{"compound": "tetragonal FePd3", "space_group": "I4/mmm", "method": "MEAM (force field)", "shear modulus (Hill average) [GPa]": 45.23, "Young's modulus (Hill average) [GPa]": 125.0, "elastic constant C11 [GPa]": 213.3, "elastic constant C12 [GPa]": 164.5, "elastic constant C13 [GPa]": 152.4, "elastic constant C33 [GPa]": 214.5}
{"compound": "Ba2CdS3", "space_group": "Pnma", "system": "Sc substituting for Ba (10-fold site), 1 in 16", "method": "r2SCAN+D3(BJ)", "substitution energy [eV]": 2.68}
{"compound": "hexagonal niobium diselenide", "space_group": "P63/mmc", "method": "r2SCAN+D3(BJ)", "lattice constant a [Å]": 3.472, "lattice constant c [Å]": 24.94, "lab value": "a = 3.44, c = 25.24 Å (4H, phase reported at Nb excess x 0.05-0.17)"}
{"compound": "triclinic LiH3Se2O6", "space_group": "P1", "system": "neutral Se_i, 72-atom supercell", "method": "HSE06 hybrid DFT", "largest shift of a host atom [Å]": 1.408}
{"compound": "tetragonal PbB2Se4", "space_group": "I422", "system": "P_Se, 1 of 16 replaced", "method": "r2SCAN meta-GGA", "substitution energy [eV]": 1.57}
{"compound": "hexagonal V4C3Si", "space_group": "P63/mmc", "method": "optB88-vdW", "remark": "doubtful: it includes the strain energy of another functional's geometry", "energy of formation [eV per atom]": -0.56}
{"compound": "Zr2AlSi2", "system": "(100) film, about 8 Å thick (on the ordered crystal's own axes), with In for the outermost Al", "method": "N12-SX", "density of states within about 0.2 eV of the Fermi level [states/eV per atom]": 0.413}
{"compound": "monoclinic zirconium tritelluride", "space_group": "P21/m", "system": "I_Te (site 1 of 3), 1 of 24 replaced", "method": "rVV10", "density of states within about 0.4 eV of the Fermi level [states/eV per atom]": 0.328}
{"compound": "tetragonal TaFePt14", "space_group": "P4/mmm", "method": "PBEsol+DMFT", "largest lasting moment of a d shell in the paramagnet [μB]": 2.684, "largest instantaneous moment of a d shell [μB]": 2.833}
{"compound": "VRu", "system": "slab cut parallel to the (110) plane, ~13 Å thick", "method": "HSE06 hybrid DFT", "calculated band gap [eV]": 0.00}
{"compound": "rhombohedral Pd3Au2In2Sn", "space_group": "R3m", "method": "r2SCAN meta-GGA", "lattice constant a [Å]": 4.419, "lattice constant c [Å]": 27.30}
{"compound": "rhombohedral Al8C3N4", "space_group": "R-3m", "system": "Be_Al (next to 3 C), 1 of 24 replaced", "method": "OFR2", "density of states within about 0.4 eV of the Fermi level [states/eV per atom]": 0.116}
{"compound": "rock-salt magnesium selenide", "system": "Te_Mg, 1 of 27 replaced", "method": "AM05", "remark": "doubtful", "calculated widest gap near the Fermi level [eV]": 0.966, "lab value": "undoped MgSe (zinc blende, F-43m): band gap 4.05 eV (300 K)"}
{"compound": "rhombohedral Ba2BiTaO6", "system": "Zn_Bi, 1 of 4 replaced", "method": "r2SCAN meta-GGA", "lattice constant a [Å]": 5.996, "lattice constant c [Å]": 14.60, "mean distance from the doped site to its 6 nearest neighbours [Å]": 2.224, "change in volume per atom [%]": -3.954}
{"compound": "orthorhombic iron dinitride", "space_group": "Pnnm", "method": "PBEsol+DMFT", "calculated band gap [eV]": 0.00}
{"compound": "WPt2Ni", "system": "slab cut parallel to the (100) plane, approximately 10 Å in thickness, {110}-oriented with respect to the parent tetragonal axes", "method": "GGA-PBEsol", "work function [eV]": 5.40}
{"compound": "triclinic Ta3Mo", "space_group": "P-1", "system": "neutral Ta_Mo, supercell size: 32 atoms, chemical potential limit: Ta-rich", "method": "GGA-PBEsol", "defect formation energy [eV]": -0.02}
{"compound": "triclinic Cr2Ta2C3", "space_group": "P-1", "method": "HSEsol", "density of states within about 0.4 eV of the Fermi level [states/eV per atom]": 0.286}
{"compound": "monoclinic ordered Al0.75Ga0.25GeSe", "space_group": "Pm", "method": "PBEsol+D3(BJ)", "hole mass (harmonic mean over directions) [m_e]": 0.170}
{"compound": "trigonal TaWSe2Te2", "space_group": "P3m1", "system": "S_Se (site 2 of 4), 1 of 12 replaced", "method": "HSE06 hybrid DFT", "density of states within about 0.4 eV of the Fermi level [states/eV per atom]": 0.332}
{"compound": "tetragonal RhPt4Al5", "space_group": "P4/m", "system": "(101) face, thickness t = 8.5 Å", "method": "HISS", "density of states within about 0.2 eV of the Fermi level [states/eV per atom]": 0.220}
{"compound": "tetragonal Co3Si", "space_group": "I4/mmm", "system": "(100) face, thickness t = 3.5 Å", "method": "PBEsol+SOC", "work function [eV]": 4.79}
{"compound": "Ni2HfGe2", "space_group": "I4/mmm", "method": "rev-vdW-DF2", "density of states within about 0.4 eV of the Fermi level [states/eV per atom]": 0.601}
{"compound": "trigonal KIrS2", "space_group": "P-3m1", "system": "(11-20) face, thickness t = 11.0 Å", "method": "optB88-vdW", "electron affinity [eV]": 3.11}